Q: What does PBEsol give for Al substituting for Si (4-fold site) in MnSi2O5 [C2/c] (1 in 8)?
A: The ΔE<sub>sub</sub> is 0.08 eV.

Task: estimate the PBE result for As substituting for Te (site 1 of 2) in Zn5Se2Te3 [F222] (1 in 9).
Answer: ΔE<sub>sub</sub> 1.29 eV

Q: What does PBEsol give for substitutional manganese on the copper site (MnCu) (site 1 of 2) in famatinite-type Cu<sub>3</sub>AsSe<sub>4</sub> (1 out of 12)?
A: The ΔE<sub>sub</sub> is 0.01 eV.

Q: What does MACE-MPA-0+D3(BJ) (machine-learned potential) give for substitutional silicon on the aluminum site (SiAl) (site 1 of 3) in InAl<sub>3</sub>O<sub>6</sub> [No. 146] (1 out of 12)?
A: The ΔE<sub>sub</sub> is 1.78 eV.

Q: What does r²SCAN give for Bi substituting for Ge in Si2CGe [P3m1] (1 in 9) (remark: doubtful: it includes the strain energy of another functional's geometry)?
A: The ΔE<sub>sub</sub> is 3.04 eV.

Task: estimate the PBE result for B substituting for Ge (site 2 of 2) in R8 Ge [R-3] (1 in 32) (remark: doubtful: it includes the strain energy of another functional's geometry).
Answer: ΔE<sub>sub</sub> 1.24 eV

Q: What does r2SCAN+D4 give for S substituting for Se (site 1 of 3) in Sb2TeSe [P3m1] (1 in 12)?
A: The ΔE<sub>sub</sub> is 0.03 eV.

Task: estimate the PBEsol result for substitutional bismuth on the lead site (BiPb) in Pb<sub>2</sub>SSe [No. 166] (1 out of 14) (remark: doubtful).
Answer: ΔE<sub>sub</sub> 0.35 eV

Task: estimate the PBEsol result for substitutional aluminum on the indium site (AlIn) in InSb [No. 156] (1 out of 18) (remark: doubtful).
Answer: ΔE<sub>sub</sub> -0.02 eV

Task: estimate the PET-MAD-S 1.6 (machine-learned potential) result for Sn substituting for As (next to 1 As, 2 Ni and 1 Pt) in NiPtAs4 [P21/c] (1 in 16).
Answer: ΔE<sub>sub</sub> 0.52 eV

Task: estimate the PBEsol result for substitutional chlorine on the selenium site (ClSe) in a sheet of GeSb<sub>2</sub>SeTe<sub>3</sub> (1 out of 4).
Answer: ΔE<sub>sub</sub> -0.39 eV

Q: What does PBEsol give for Mn substituting for Si in Ge2Si [Cm] (1 in 10)?
A: The ΔE<sub>sub</sub> is 2.05 eV.

Task: estimate the r²SCAN result for substitutional aluminum on the lead site (AlPb) in alpha-PbO [No. 129] (1 out of 16) (remark: doubtful: it includes the strain energy of another functional's geometry).
Answer: ΔE<sub>sub</sub> -1.66 eV

Q: What does rev-vdW-DF2 give for Zn substituting for W in W [Im-3m] (1 in 32) (remark: doubtful: it includes the strain energy of another functional's geometry)?
A: The ΔE<sub>sub</sub> is 1.17 eV.

Task: estimate the MACE-MPA-0 (machine-learned potential) result for substitutional oxygen on the nitrogen site (ON) (next to 3 Ge and 1 Zr) in Zr<sub>3</sub>Ge<sub>3</sub>N<sub>8</sub> [No. 166] (1 out of 16).
Answer: ΔE<sub>sub</sub> -2.95 eV

Task: estimate the MACE-MPA-0 (machine-learned potential) result for substitutional lead on the indium site (PbIn) (site 1 of 4) in In<sub>4</sub>AlSb<sub>5</sub> [No. 8] (1 out of 12).
Answer: ΔE<sub>sub</sub> 0.64 eV

Q: What does PBE give for Sn substituting for Al in IrAl2 [P4/mmm] (1 in 16)?
A: The ΔE<sub>sub</sub> is 0.90 eV.

Task: estimate the PET-MAD-S 1.6 (machine-learned potential) result for Sb substituting for Bi (next to 6 Se) in laitakarite (Bi4Se3) [R-3m] (1 in 16) (remark: doubtful: it includes the strain energy of another functional's geometry).
Answer: ΔE<sub>sub</sub> 0.50 eV

Task: estimate the PBEsol result for La substituting for Mn in MnZnO3 [R32] (1 in 8).
Answer: ΔE<sub>sub</sub> -2.29 eV

Task: estimate the PET-OMat-S (machine-learned potential) result for substitutional phosphorus on the silicon site (PSi) (site 4 of 5) in Ge<sub>7</sub>Si<sub>5</sub> [No. 156] (1 out of 15).
Answer: ΔE<sub>sub</sub> 0.19 eV

Q: What does r²SCAN give for substitutional boron on the nitrogen site (BN) in HfNb<sub>3</sub>C<sub>2</sub>N<sub>2</sub> [No. 187] (1 out of 8)?
A: The ΔE<sub>sub</sub> is 2.53 eV.

Task: estimate the PET-OMat-S (machine-learned potential) result for substitutional manganese on the chromium site (MnCr) in TiCrN<sub>2</sub> [No. 123] (1 out of 8).
Answer: ΔE<sub>sub</sub> 0.27 eV

Q: What does revPBE give for substitutional aluminum on the tin site (AlSn) in chalcopyrite BeSnAs<sub>2</sub> (1 out of 8)?
A: The ΔE<sub>sub</sub> is -0.25 eV.

Task: estimate the revPBE+D3(BJ) result for substitutional antimony on the germanium site (SbGe) (4-fold site) in GeSi<sub>2</sub>N<sub>4</sub> [No. 160] (1 out of 4) (remark: doubtful: it includes the strain energy of another functional's geometry).
Answer: ΔE<sub>sub</sub> 4.25 eV

Q: What does MACE-MPA-0 (machine-learned potential) give for substitutional bismuth on the tin site (BiSn) (site 1 of 2) in PdAuSn<sub>8</sub> [No. 5] (1 out of 24)?
A: The ΔE<sub>sub</sub> is 0.14 eV.

Q: What does PBEsol give for substitutional potassium on the barium site (KBa) in BaSrZrGeO<sub>6</sub> [No. 216] (1 out of 4)?
A: The ΔE<sub>sub</sub> is 4.30 eV.

Q: What does PBE give for substitutional sulfur on the nitrogen site (SN) (site 3 of 4) in α-Ge<sub>3</sub>N<sub>4</sub> (1 out of 16) (remark: doubtful: it includes the strain energy of another functional's geometry)?
A: The ΔE<sub>sub</sub> is 2.29 eV.

Q: What does SevenNet-l3i5 (machine-learned potential) give for substitutional aluminum on the mercury site (AlHg) (8-fold site) in Li<sub>4</sub>MgHg<sub>2</sub>Ge [No. 160] (1 out of 8)?
A: The ΔE<sub>sub</sub> is 0.31 eV.

Q: What does PET-OMat-S (machine-learned potential) give for B substituting for C in MgCNi3 [R-3m] (1 in 7)?
A: The ΔE<sub>sub</sub> is -0.57 eV.

Task: estimate the PET-MAD-S 1.6 (machine-learned potential) result for Hg substituting for Al (site 2 of 5) in GaAl5N5P [P3m1] (1 in 15).
Answer: ΔE<sub>sub</sub> 5.53 eV

Task: estimate the PET-OMat-S (machine-learned potential) result for substitutional molybdenum on the tantalum site (MoTa) in TaNb<sub>2</sub>N<sub>3</sub> [No. 187] (1 out of 4).
Answer: ΔE<sub>sub</sub> 1.29 eV

Task: estimate the PBEsol result for substitutional tantalum on the titanium site (TaTi) in TiNi<sub>3</sub>As<sub>4</sub> [No. 164] (1 out of 4).
Answer: ΔE<sub>sub</sub> 0.92 eV